Calculated properties

monoclinic GaB3AsBi3 (Cm, no. 8); DFT-HSE06; formation energy referenced to the I-42m phases of Ga4AsBi3 and B4AsBi3: 98.55 meV/atom